First-principles data

Q: What does r²SCAN with the gap of HSE06, with independent particles give for chalcopyrite BeGeAs₂?
A: The maximum refractive index over all polarization directions at a wavelength of 1550 nm is 3.33.

Q: What does r²SCAN+rVV10 with the gap of HSE06, with independent particles give for GaSiTe (R-3m)?
A: The maximum refractive index over all polarization directions at a wavelength of 1550 nm is 3.17.

Q: What does r²SCAN with the gap of HSE06, with independent particles give for ordered Cd₀.₈Zn₀.₂Te (R3m)?
A: The maximum refractive index over all polarization directions at a wavelength of 1550 nm is 2.74.

Q: What does r²SCAN+rVV10 with the gap of HSE06, with independent particles give for AgPt₂Se₄ (P2/m)?
A: The maximum refractive index over all polarization directions at a wavelength of 1550 nm is 4.32.

Task: estimate the r²SCAN with the gap of HSE06, with independent particles result for β-lithium orthovanadate.
Answer: maximum refractive index over all polarization directions at a wavelength of 1550 nm 1.86

Task: estimate the r²SCAN with the gap of HSE06, with independent particles result for YAlSe₃ (Pnma).
Answer: maximum refractive index over all polarization directions at a wavelength of 1550 nm 3.06

Task: estimate the r²SCAN with the gap of HSE06, with independent particles result for InGeSe₃ (P3̄1m).
Answer: maximum refractive index over all polarization directions at a wavelength of 1550 nm 2.87

Task: estimate the r²SCAN+rVV10 with the gap of HSE06, with independent particles result for MgIn₂S₄ (magnesium indium sulfide) (Fd3̄m).
Answer: maximum refractive index over all polarization directions at a wavelength of 1550 nm 2.38

Task: estimate the r²SCAN with the gap of HSE06, with independent particles result for defect chalcopyrite cadmium indium telluride.
Answer: maximum refractive index over all polarization directions at a wavelength of 1550 nm 2.91